Simulation summary

According to DFT (r2SCAN), an O atom (bonded to 2 Ga and 1 Zn; 3.90 Å from the defect) at interstitial H (charge -1; as a hydroxyl; nearest metals Ga at 2.3 Å, Ga at 2.4 Å, Ga at 2.6 Å, Ga at 2.7 Å and Ga at 2.8 Å) in amorphous indium gallium zinc oxide with an atomic ratio of In:Ga:Zn = 1:4:1 (remark: such values missed their lab check; a learned potential made the glass; metals trap two of the electrons, and in HSE06 such forms are almost never as stable as charge +1; includes a lasting rearrangement of the glass) has a ¹⁷O quadrupole coupling constant (C_Q) of 5.65 MHz and a η (EFG) of 0.71. According to DFT (r2SCAN), an O atom (bonded to 2 In and 1 Ga; 3.01 Å from the defect) at interstitial H (charge -1; as a hydroxyl; nearest metals In at 2.6 Å, In at 2.7 Å, In at 2.7 Å, In at 2.8 Å and In at 2.9 Å) in amorphous indium gallium zinc oxide with an atomic ratio of In:Ga:Zn = 2:3:1 (remark: such values missed their lab check; a learned potential made the glass; it may ionize in a larger cell; metals trap two of the electrons, and in HSE06 such forms are almost never as stable as charge +1; includes a lasting rearrangement of the glass) has a ¹⁷O quadrupole coupling constant (C_Q) of 6.02 MHz and a η (EFG) of 0.31. According to HSE06 on r2SCAN geometries, an O atom (bonded to 2 In and 1 Ga; 2.66 Å from the defect) at an O vacancy holding two H (charge +2; as one H on metal and a hydroxyl; the missing O was bonded to 2 In and 2 Ga; nearest metals Ga at 1.9 Å, In at 2.2 Å, In at 2.3 Å, Ga at 3.3 Å and Ga at 3.5 Å) in amorphous indium-gallium oxide (2:1 In:Ga) (remark: such values missed their lab check; a learned potential made the glass) has a ¹⁷O quadrupole coupling constant (C_Q) of 5.70 MHz.